First-principles data

1. BiNbO4 (P2/c): GGA-PBEsol Debye temperature from elastic wave velocities 381.9 K